Calculated properties

Formula, Symmetry, Case, Theory, Remark, Result, experiment
iron palladium (11-20) surface, R-3m, 6.7 Å thick film, LDA, -, work function Φ 4.53 eV, -
ScZnInO4, R3m, "(11-20) surface, 6.8 Å film", r²SCAN, -, IP 5.67 eV, -
Ta2NbN3, Amm2, "(010) surface, 7.3 Å film", r²SCAN, -, work function Φ 4.42 eV, -
ScY3O6, R3, "Hf_Y (site 2 of 3), sublattice concentration 1/9", HSE, doubtful, net μ_spin per cell 1 Bohr magnetons; maximum spin magnetic moment on a single atom 0.354 Bohr magnetons, -
ordered Ge0.5SiSn0.5C, P3m1, -, r²SCAN, -, electronic density of states near the Fermi level (within about 0.4 eV) 0.116 states/eV per atom, -
LiAlO2, P41212, "(001) surface, 11.0 Å film", RPBE, doubtful: it includes the strain energy of another functional's geometry, specific surface energy 1.65 J/m², -
InTa4Te4Se4 (001) surface, F-43m, 5.6 Å thick film, GGA-PBE, -, ⟨dNN⟩ 2.640 Å; geometric slab thickness excluding atomic radii 3.307 Å; shortest interatomic contact 2.514 Å, -
Ga2InP2As, P3m1, "Se_P (next to 3 Ga and 1 In), sublattice concentration 1/8", GGA-PBEsol, doubtful, substitution energy 0.23 eV, -
NbZrP (001) surface, Pnma, 16.5 Å thick film, GGA-PBEsol, -, electronic density of states near the Fermi level (within about 0.2 eV) 0.509 states/eV per atom, -
ordered W0.5Mo0.5SO, Cmmm, -, revTPSS, -, calculated energy gap 0.00 eV, -
ordered AlAs0.5Sb0.5 (11-20) surface, R3m, 6.3 Å thick film, GGA-PBEsol, -, ⟨dNN⟩ 2.505 Å; geometric slab thickness excluding atomic radii 4.919 Å; shortest interatomic contact 2.432 Å, -
cupric oxide (101) surface, P42/mmc, 10.3 Å thick film, PBE+D3(BJ), -, work function Φ 5.45 eV, "CuO (C2/c): work function 5.34 eV (photoelectric threshold of semiconductor, surface possibly not fully clean)"
NiMo (110) surface, P4/mmm, 11.1 Å thick film, rSCAN, doubtful: it includes the strain energy of another functional's geometry, specific surface energy 2.64 J/m², -
hexagonal lithium iodate (10-10) surface, -, 4.7 Å thick film, GGA-PBEsol, -, specific surface energy 0.29 J/m², -
BiTaS4, Cm, "neutral Ta vacancy, 36-atom cell, from the pure elements", optB88-vdW, doubtful: it includes the strain energy of another functional's geometry, formation enthalpy 5.08 eV, -
ordered SnSi1.5Ge0.5C2 (11-20) surface, P3m1, 5.2 Å thick film, LDA, -, work function Φ 4.83 eV, -
MgHgS2, R3m, "neutral Hg vacancy, 28-atom cell", GGA-PBEsol, -, "avg. 1NN radial relaxation around the defect (+ outward, − inward) -0.158 Å; greatest distance moved by any host atom 0.227 Å", -
CsCl-type CoHf, -, -, GGA-PBEsol, not the ground state, magnetic moment 0.35 Bohr magnetons per atom, -
NbTaVC3 (010) surface, Imm2, 6.6 Å thick film, GGA-PBEsol, -, ⟨dNN⟩ 2.094 Å; geometric slab thickness excluding atomic radii 4.507 Å; shortest interatomic contact 1.969 Å, -
FeSi-type RuSi, P213, "(001) surface, 7.0 Å film", GGA-PBEsol, -, ⟨dNN⟩ 2.413 Å; geometric slab thickness excluding atomic radii 5.423 Å; shortest interatomic contact 2.404 Å, -
NiRuGe2, P21, -, GGA-PBE, -, lattice parameter a 4.755 Å; cell length b 4.831 Å; length of lattice vector c 4.811 Å; ρ 9.168 g/cm3; ⟨dNN⟩ 2.445 Å; conventional unit cell angle β 90.14 deg, -
Rh2LiSi2, P4/mbm, "neutral V_Si, 30-site supercell", GGA-PBEsol, -, electronic density of states near the Fermi level (within about 0.4 eV) 0.259 states/eV per atom, -
GeSi15, P3m1, "neutral Si vacancy (site 13 of 15), 48-atom cell", HSE, "doubtful: the moment doesn't fit the electron count, so bands are partly filled on this k-mesh", calculated electronic gap between occupied and empty levels 0.000 eV; net μ_spin per cell 0.999 Bohr magnetons; maximum spin magnetic moment on a single atom 0.103 Bohr magnetons, -
B1 rubidium chloride (001) surface, -, 19.6 Å thick film, LAK, doubtful: it includes the strain energy of another functional's geometry, specific surface energy 0.17 J/m², -
PbGeC2, P3m1, "neutral V_Ge (site 2 of 2), vs. pure elements, 32 atoms/cell", r²SCAN, doubtful: it includes the strain energy of another functional's geometry, formation enthalpy 5.87 eV, -
ordered Ge0.5Si2.5N4, Pm, -, r2SCAN+D3(BJ), -, calculated largest gap near EF 4.496 eV; calculated electronic gap between occupied and empty levels 4.496 eV, -
ordered CsBr0.5Cl0.5, P4/mmm, -, GGA-PBE, -, mean atomic volume 39.7 Å³ per atom, -
GaCaGeH (11-20) surface, P3m1, 8.3 Å thick film, r²SCAN, -, IP 4.29 eV, -
SnTi2Pb3O9, P4mm, "neutral H_i, 30-site supercell", revTPSS, -, net μ_spin per cell 0.969 Bohr magnetons; maximum spin magnetic moment on a single atom 0.235 Bohr magnetons, -
Sc2In3AlN6, C2/m, -, r²SCAN, -, shortest interatomic contact 2.093 Å, -
ordered In0.25Al0.75As (010) surface, Cm, 8.2 Å thick film, HSE06@PBE, -, IP 5.65 eV, -
LaSbTe, P4/nmm, "neutral La vacancy, 24-atom cell, from the pure elements", optB88-vdW, -, formation enthalpy 5.94 eV, -